{"formula": "Cs4BaSr3Bi4", "sg": "I-42m", "case": "+1.6% biaxial strain in the (001) plane", "xc": "PET-OMat-S (machine-learned potential)", "strain energy Es [meV atom⁻¹]": 1.585, "mean in-plane normal stress in the tension-positive convention [GPa]": 0.290}
{"formula": "NiSn", "sg": "P63/mmc", "case": "on the lattice of AuSn", "xc": "DFT (PBEsol)", "lowest zone-centre optic mode frequency (negative when imaginary) [cm-1]": 54.98}
{"formula": "Ga2Al2N3As", "sg": "Cmm2", "case": "at the lattice parameters of Ga2Al2N3P", "xc": "r2SCAN meta-GGA", "lowest zone-centre optic mode frequency (negative when imaginary) [cm-1]": 141.2}
{"formula": "Ti3MoAl4", "sg": "C2/m", "xc": "r2SCAN meta-GGA", "calculated density [g cm⁻³]": 4.597, "mean NN distance [Å]": 2.759, "unit-cell parameter a [Å]": 9.896, "unit-cell parameter b [Å]": 5.533, "cell length c [Å]": 4.935, "angle between the a and c axes of the conventional cell [degrees]": 111.7}
{"formula": "FeAsTe", "sg": "P21/c", "case": "ε_[010] = -2%, uniaxial", "xc": "PET-OMat-S (machine-learned potential)", "remark": "without LO-TO splitting", "highest-frequency Γ mode without LO–TO splitting [cm-1]": 322}
{"formula": "wurtzite GaN", "sg": "P63mc", "xc": "DFT (PBEsol)", "calculated band gap [eV]": 1.9, "measured": "band gap 3.4 eV (2H)"}
{"formula": "Cu2GaAlSe4", "sg": "I-4", "xc": "HSE06 hybrid DFT", "calculated band gap [eV]": 1.8, "measured": "CuAl0.5Ga0.5Se2 (alloy): band gap 2.21 eV (single crystal, 10 K, from A exciton series, wavelength-modulated reflectivity)"}
{"formula": "AuNCO", "sg": "Cmcm", "xc": "rev-vdW-DF2", "volume per atom [Å³/atom]": 16}
{"formula": "In2AsN", "sg": "P4/mmm", "case": "at 4 GPa", "xc": "WC", "density of electronic states g(E) within roughly 0.2 eV on either side of the Fermi level [states/eV per atom]": 0.433, "mean carrier speed at the Fermi energy [10⁵ m/s]": 5.506}
{"formula": "Mg2La2Ag3AuGa2", "sg": "C2", "xc": "r2SCAN meta-GGA", "remark": "without LO-TO splitting", "highest-frequency Γ mode without LO–TO splitting [cm-1]": 241}
{"formula": "SrPd2In", "sg": "P63/mmc", "xc": "PET-OMat-S (machine-learned potential)", "single-crystal elastic constant C44 [GPa]": 17.77, "ν (Hill average)": 0.273, "longitudinal acoustic velocity (polycrystalline average) [km s⁻¹]": 3.235, "isotropic aggregate VS [km s⁻¹]": 1.808, "θD from the mean sound velocity [K]": 207.3}
{"formula": "AuSb", "sg": "Cmcm", "xc": "r2SCAN+D4", "density of electronic states g(E) within roughly 0.2 eV on either side of the Fermi level [states/eV per atom]": 0.380, "mean carrier speed at the Fermi energy [10⁵ m/s]": 8.653}
{"formula": "RbKPtC2", "sg": "P3m1", "xc": "evGW0@r2SCAN", "calculated band gap [eV]": 1.7}
{"formula": "NaCaLaF6", "sg": "P3", "case": "-3% biaxial strain in the (0001) plane", "xc": "HSE06 hybrid DFT", "calculated minimum direct band gap [eV]": 9.905}
{"formula": "ordered Mg0.5Zn0.5O", "sg": "P3m1", "case": "ε_[0001] = +3%, uniaxial", "xc": "vdW-DF-cx", "strain energy Es [meV atom⁻¹]": 3.412, "uniaxial stress (+ tensile, − compressive) [GPa]": 2.992}
{"formula": "LiSr2AgO4", "sg": "P4/mmm", "xc": "DFT (PBEsol)", "E_f [eV per atom]": -1.9}